First-principles data

* Sc4Nb5C4N5 [P-3m1]: phonons alone in r2SCAN, at 300 K electronic mean free path ℓ at T = 300 K calculated with r²SCAN 4.3 nm
* Zr₃BeSiB₄ [P6̄], spin-orbit: if heavy: r2SCAN ρ(300 K) for 8 nm × 8 nm wire (r2SCAN, SOC-corrected where applicable) 45.4 μΩ-cm
* TlBiTe2 [R-3m]: rev-vdW-DF2 formation enthalpy -0.29 eV/atom
* BeSiO₃ [R3̄c]: HSE06 calculated electronic band gap 8.25 eV
* (110) BiCoSe surface [P2₁3], treated as non-magnetic: r2SCAN+rVV10 (remark: may be polar) surface energy γ 1.09 J/m^2
* Ti₂V₂W₃Zn [P4mm]: r2SCAN V/N 15.2 Å3/atom
* (112) WCoB surface [Pnma], treated as non-magnetic: r2SCAN surface energy γ 3.49 J/m^2
* tribarium tungstate (Ba₃WO₆) [I4₁/a]: r2SCAN+U theoretical density 7.06 g/cc, energy relative to competing phases -28 meV per atom
* Sc2GeO5 [C2/c]: r2SCAN fraction of the positive contribution to thermal expansion canceled by modes with negative Grüneisen parameters at 300 K (r2SCAN) 8 %, r2SCAN full-QHA average linear CTE at 300 K 4.2 ×10⁻⁶ K⁻¹
* Li₄SnC₄ [P3̄m1]: r2SCAN shear modulus μ 39 GPa, modulus of elasticity in tension 96 GPa
* LuZn₃Hf₃F₂₁ [P42₁2]: PBE0 (remark: without LO-TO splitting) highest-frequency Γ mode without LO–TO splitting 663 1/cm
* corundum-type lutetium sulfide: r2SCAN+rVV10 bulk modulus B0 84 GPa
* FLiBe (Li₂BeF₄) [Cmcm], (110) surface: r2SCAN surface energy γ 0.44 J/m^2
* Li₃LaSb₂ [P3̄m1]: r2SCAN V/N 23.2 Å3/atom
* ordered AgInTe₁.₅Se₀.₅ [C2], temperature: 900, bands: hse06, carriers: holes, doping: 19: r2SCAN's bands fitted to HSE06's (with spin-orbit coupling) input bandgap (HSE06+SOC) 0.76 eV
* ordered LiCd₀.₅Zn₀.₅InAsP [Fmm2]: r2SCAN V/N 21.6 Å3/atom
* Cu₄Ga₃Ge [R3]: r2SCAN V/N 13.9 Å3/atom
* LiNi₆RhH₁₀ [Cmmm]: r2SCAN formation enthalpy -0.03 eV/atom
* Cs₂Rb₂Se [R3̄m]: r2SCAN shear modulus μ 3 GPa, modulus of elasticity in tension 7 GPa
* Mg₃Cd₂ZnSb₁₂ [F222], temperature: 300: Boltzmann equation in PET-MAD, on a structure that the potential relaxed and DFT didn't Tr(κL)/3 at 300 K (BTE, ML interatomic potential) 1.87 W/(m K), average lattice thermal conductivity without isotope scattering at 300 K from the Boltzmann transport equation with a machine-learned interatomic potential 1.89 W/(m K), mean relative phonon linewidth at 300 K (BTE, machine-learning potential) 1.61 %, proportion of heat-carrying phonon scattering due to 4-phonon interactions at 300 K (Peierls-Boltzmann equation, machine-learning force field) 12.1 %, thermal-conductivity-weighted median phonon mean free path at 300 K from the BTE with a machine-learning interatomic potential 43.6 nm
* CaSn(OH)₂S₂ [P3̄m1]: HSE06 electron Fermi-surface complexity factor calculated with the HSE06 hybrid functional 10.5, minimum eigenvalue of the electron effective mass tensor at the HSE06 level 0.36 mₑ, assured electron complexity factor (HSE06) 10.5, assured electron DOS mass mde calculated with the HSE06 hybrid functional 2.61 mₑ, minimum vertical separation between the two lowest conduction bands near the CBM (HSE06, up to 5 eV) 3.28 eV, HSE06-calculated limited DOS effective mass of electrons 0.89 mₑ
* OI-titanium dioxide: HSE06+D3 formation enthalpy -3.13 eV/atom [measured: TiO2 (rutile, P42/mnm): formation enthalpy -944.75 kJ/mol (298 K)]
* La₂HfO₅ [Pnma]: HSE06 total magnetic moment per atom 0.00 Bohr magnetons per atom
* TaRe₂B [Pnma]: r2SCAN, with independent particles extinction coefficient κ of the film at a wavelength of 365 nm 3.27, film refractive index at 365 nm 3.76